First-principles data

atomic oxygen occupying a subsurface interstice of silicon/titanium-terminated Ti₅Si₃(0001), the most weakly bound atom of an adsorbed layer of 4.2 O atoms/nm² (2 per cell), with the others left on the surface, most stable site up to 2.15 Å deep
functional: r²SCAN+rVV10 on rescaled rev-vdW-DF2 geometries
remark: the same calculation in rev-vdW-DF2 missed its lab check on pure metals; the slab may have a lower magnetic state
energy relative to adsorbed O: -1.53 eV

interstitial O in the subsurface region of the Si-terminated h-MoSi₂(101̄1) surface, the most weakly bound atom of an adsorbed layer of 5.6 O atoms/nm² (4 per cell), with the others left on the surface, most stable site up to 2.15 Å deep
functional: RPBE on rescaled rev-vdW-DF2 geometries
remark: the same calculation in rev-vdW-DF2 missed its lab check on pure metals
energy relative to adsorbed O: 2.15 eV